Task: estimate the r²SCAN result for AcScSe2S [No. 63].
Answer: density 6.00 g/cm³, energy above competing phases 7 meV/atom and cohesive energy 5.39 eV/atom

Q: What does r²SCAN give for SrIn2As2 [No. 194]?
A: The density is 5.44 g/cm³, the energy above competing phases is -62 meV/atom, the cohesive energy is 3.27 eV/atom and the states at Fermi level is 0.00 per eV per atom.

Task: estimate the r²SCAN+rVV10 result for CdSn2Br6 [No. 12].
Answer: net moment 0.00 μB per atom

Task: estimate the r²SCAN+rVV10 result for BaBeAlI7 [No. 4].
Answer: net moment 0.00 μB per atom

Task: estimate the r²SCAN result for CsMoO2(AsO4) [No. 70].
Answer: density 4.41 g/cm³, energy above competing phases 1 meV/atom and cohesive energy 4.80 eV/atom

Q: What does r²SCAN give for KW2O6 [No. 83]?
A: The density is 7.18 g/cm³, the energy above competing phases is -4 meV/atom, the cohesive energy is 6.14 eV/atom and the states at Fermi level is 0.16 per eV per atom.

Q: What does r²SCAN give for LuScS3 [No. 59]?
A: The energy of formation is -2.24 eV per atom.

Q: What does at 0 K, r²SCAN+rVV10 give for SnGeS3 [Cc]?
A: The largest clamped Pockels coefficient r is 6.99 pm/V, the clamped n³r in the best direction is 117.3 pm/V and the largest clamped n³r over the permittivity along the field is 9.95 pm/V.

Q: What does r²SCAN, of the electrons alone, at long wavelengths give for Na2CdSnS4 [Pc]?
A: The refractive index is 2.021 and the birefringence is 0.038.

Task: estimate the r²SCAN result for Li4Si [No. 164].
Answer: volume 19.1 Å³ per atom

Q: What does r²SCAN give for Ca3BiH4 [No. 123]?
A: The volume is 17.2 Å³ per atom.

Task: estimate the r²SCAN+rVV10 result for SrAgO2 [Cmcm].
Answer: density 6.05 g/cm³, energy above competing phases 77 meV/atom and cohesive energy 4.34 eV/atom